Calculated properties

At the r2SCAN+U level, mozartite CaMnSiO4(OH) shows an unsigned quadrupole coupling constant (QCC) of Mn of 7.54 MHz, a highest pure quadrupole resonance frequency of manganese of 2.01 MHz, a H-site Vzz of 1.99 ×10²¹ V/m², a hydrogen electric field gradient (EFG) asymmetry parameter of 0.02, an unsigned quadrupole coupling constant (QCC) of H of 0.137 MHz and a highest pure quadrupole resonance frequency of hydrogen of 0.104 MHz.
At the r2SCAN level, magnesium niobium germanide (MgNbGe) [#129] shows an unsigned quadrupole coupling constant (QCC) of Nb of 23.1 MHz, a highest pure quadrupole resonance frequency of niobium of 3.85 MHz, a Ge-site Vzz of -2.91 ×10²¹ V/m², a germanium electric field gradient (EFG) asymmetry parameter of 0.00, an unsigned quadrupole coupling constant (QCC) of Ge of 13.8 MHz and a highest pure quadrupole resonance frequency of germanium of 2.30 MHz.
According to r2SCAN+rVV10, strontium praseodymium copper selenide (SrPrCuSe3) [#62] has an unsigned quadrupole coupling constant (QCC) of Cu of 4.51 MHz and a highest pure quadrupole resonance frequency of copper of 2.27 MHz.
According to r2SCAN, intermetallic SrPd2Cu3 [#191] has an unsigned quadrupole coupling constant (QCC) of Pd of 96.4 MHz, a highest pure quadrupole resonance frequency of palladium of 28.9 MHz, a Cu-site Vzz of 5.20 ×10²¹ V/m², a copper electric field gradient (EFG) asymmetry parameter of 0.34, an unsigned quadrupole coupling constant (QCC) of Cu of 27.6 MHz and a highest pure quadrupole resonance frequency of copper of 14.1 MHz.
At the r2SCAN level, intermetallic MoCoGa [#107] shows an unsigned quadrupole coupling constant (QCC) of Co of 4.95 MHz, a highest pure quadrupole resonance frequency of cobalt of 1.06 MHz, a Ga-site Vzz of -4.25 ×10²¹ V/m², a gallium electric field gradient (EFG) asymmetry parameter of 0.00, an unsigned quadrupole coupling constant (QCC) of Ga of 17.6 MHz and a highest pure quadrupole resonance frequency of gallium of 8.78 MHz.
According to r2SCAN, Sc2Ir5Sb [Pbam] has an unsigned quadrupole coupling constant (QCC) of Sb of 120 MHz and a highest pure quadrupole resonance frequency of antimony of 33.8 MHz.
At the r2SCAN level, intermetallic V4ReRu [#123] shows an unsigned quadrupole coupling constant (QCC) of Ru of 39.5 MHz and a highest pure quadrupole resonance frequency of ruthenium of 11.8 MHz.
According to r2SCAN, lithium gadolinium rhodium oxide (LiGd2RhO6) [#14] has an unsigned quadrupole coupling constant (QCC) of Gd of 401 MHz, a highest pure quadrupole resonance frequency of gadolinium of 206 MHz, a Rh-site Vzz of 12.2 ×10²¹ V/m² and a rhodium electric field gradient (EFG) asymmetry parameter of 0.30.
According to r2SCAN+rVV10, MnSbSe2Br [Pnma] has an unsigned quadrupole coupling constant (QCC) of Sb of 231 MHz, a highest pure quadrupole resonance frequency of antimony of 69.1 MHz, a Br-site Vzz of -13.5 ×10²¹ V/m², a bromine electric field gradient (EFG) asymmetry parameter of 0.37, an unsigned quadrupole coupling constant (QCC) of Br of 101 MHz and a highest pure quadrupole resonance frequency of bromine of 51.4 MHz.
According to r2SCAN, calcium iridium germanide (Ca2Ir2Ge) [#15] has an unsigned quadrupole coupling constant (QCC) of Ge of 56.3 MHz and a highest pure quadrupole resonance frequency of germanium of 9.26 MHz.
At the r2SCAN+rVV10 level, intermetallic Ba2GaBi4 [#139] shows an unsigned quadrupole coupling constant (QCC) of Ga of 15.1 MHz, a highest pure quadrupole resonance frequency of gallium of 7.55 MHz, a Bi-site Vzz of -80.1 ×10²¹ V/m², a bismuth electric field gradient (EFG) asymmetry parameter of 0.51, an unsigned quadrupole coupling constant (QCC) of Bi of 818 MHz and a highest pure quadrupole resonance frequency of bismuth of 133 MHz.
At the r2SCAN+rVV10 level, SrGeF4 [#129] shows an unsigned quadrupole coupling constant (QCC) of Ge of 89.4 MHz and a highest pure quadrupole resonance frequency of germanium of 14.9 MHz.
According to r2SCAN, K3LaGe2O7 [#194] has an unsigned quadrupole coupling constant (QCC) of Ge of 32.8 MHz and a highest pure quadrupole resonance frequency of germanium of 5.46 MHz.
According to r2SCAN+rVV10, CsLaPo2 [#166] has an unsigned quadrupole coupling constant (QCC) of La of 7.45 MHz, a highest pure quadrupole resonance frequency of lanthanum of 1.60 MHz, a Po-site Vzz of 0.88 ×10²¹ V/m² and a polonium electric field gradient (EFG) asymmetry parameter of 0.00.
According to r2SCAN+U, chromium protactinium osmium oxide (CrPaOsO6) [#163] has an unsigned quadrupole coupling constant (QCC) of O of 4.83 MHz and a highest pure quadrupole resonance frequency of oxygen of 1.41 MHz.
According to r2SCAN, lanthanum rhenium oxide (La6ReO12) [#148] has an unsigned quadrupole coupling constant (QCC) of Re of 965 MHz and a highest pure quadrupole resonance frequency of rhenium of 290 MHz.